rev-vdW-DF2 predicts that SiCl$_{3}$(ads) on TiSi$_{2}$(021) (C49 structure, Si termination, a < c < b) has a shortest Si(adsorbate)–Si(surface) bond length of 2.34 Å and a maximum Cl-Si bond length within the adsorbate of 2.08 Å.
r²SCAN+rVV10 gives a w-Al$_{0.67}$Sc$_{0.33}$N(0001) capacitor (Mo(110) electrodes, shorted, V = 0) (8 cation planes thick, ordered alloy with zigzag chains of the rarer cation, bcc Mo strained to fit the film, abrupt single-domain model, with 1 N added for each outermost cation at its top interface, polarized away from the top interface) (remark: not checked against measurements; an electrode reconstructed; includes any change in the interface's reconstruction) a nitridation energy of the stoichiometric interface (relative to N$_{2}$ at 0 K, uncorrected) of -0.74 eV per N added.
TASK gives a •Si≡Si_2O centre near the interface of Si(001)/SiO$_{2}$/Al:HfO$_{2}$ (0.5 Å deep in Si, interface 4, bottom Si(001)/SiO$_{2}$ interface) (remark: one site in one model; the same calculation in HSE06 failed its lab check) a disproportionation energy U_eff for 2 D^q → D^(q+1) + D^(q−1), q = 0 of 1.05 eV.
HSE06 ΔSCF on r²SCAN+rVV10 geometries predicts that a Cl atom (bonded to Zn; accepting an H bond from O; one of 2 alike) of intact adsorbed ZnCl2 on (0001)-oriented α-Al$_{2}$O$_{3}$ with its surface hydroxylated to 15.3 bridging OH per nm² (coverage = 0.73/nm2) (remark: its lab check passed, but had no case like this) has a binding energy E$_{b}$ of the chlorine 2p3/2 level with respect to the vacuum level of the surface without adsorbates (calibrated to one measured line) of 202.42 eV.